Simulation summary

crystal; space group; case; functional; remark; result
zinc-blende magnesium selenide; F4̄3m; -; r²SCAN; without LO-TO splitting; top zone-centre optical mode 274 cm-1
Si₂P₂O; Cmc2₁; -; GGA-PBEsol; -; m_e* 0.42 m_0
KAg2AsO4; I-42m; +3% uniaxial strain along [110], other dimensions held; GGA-PBE; -; computed smallest direct gap 1.019 eV
Ta2NbVO10; Pm; -1.6% biaxial strain in the (001) plane; PET-OMat-S (machine-learned potential); -; "ΔE vs. the undeformed cell 5.109 meV atom⁻¹; average in-plane stress (σ_xx + σ_yy)/2 (tensile > 0) -3.845 GPa"
GeSb₂Se₄; -; two-dimensional (2D) nanosheet, +4.8% biaxial strain in its plane; rev-vdW-DF2; -; "ΔE vs. the undeformed cell 29.46 meV atom⁻¹; mean in-plane 2D stress (positive = tensile) 4.714 N/m"
α-cristobalite SiO2; P41212; -; non-SCC DFTB (tight binding); -; lowest zone-centre optic mode frequency (negative when imaginary) 35.43 cm-1
Cs₂Sc₂SO₃; R3̄m; on the lattice of Cs2Al2SO3; HSE; -; computed band-gap energy 5.14 eV
ZrGeSi₂O₈; C2; -; PBE0@PBE; -; computed smallest direct gap 7.321 eV
HfTaNb₂N₄; P2/m; at 5 GPa; GGA-PBE; -; average DOS within approximately ±0.2 eV of the Fermi level 0.397 states/eV per atom
In₄GaAlN₆; P3m1; +2% uniaxial strain along [11-20]; GGA-PBE; -; m_e* 0.07 m_0
CuNbO3; R-3c; -1% uniaxial strain along [11-20]; GGA-PBE; doubtful: the gap is so narrow that the bands may be inverted; m_e* 0.50 m_0
beta-zirconium molybdate; -; -3% biaxial strain in the (010) plane; GGA-PBE; -; computed band-gap energy 2.85 eV
Mg₂PbSi; P6₃/mmc; -; GGA-PBEsol; -; "lattice parameter a 4.958 Å; cell parameter along the c axis 9.168 Å; volumetric mass density 4.830 g/cm3; average nearest-neighbor distance 2.947 Å"
Mg₂SnSiO₆; Cc; -; GGA-PBEsol; -; cell volume per atom 11.5 Å³ per atom
WVO₄; Cmmm; -; LDA; -; "lattice parameter a 6.582 Å; cell length b 6.720 Å; cell parameter along the c axis 2.705 Å; volumetric mass density 8.292 g/cm3; average nearest-neighbor distance 1.912 Å; d_min(V–first shell) 1.901 Å"
ordered Ge₀.₇₅Sn₀.₂₅; P2₁/m; +1.6% biaxial strain in the (001) plane, other dimensions held; GFN1-xTB (tight binding); -; "ΔE vs. the undeformed cell 5.786 meV atom⁻¹; average in-plane stress (σ_xx + σ_yy)/2 (tensile > 0) 2.154 GPa"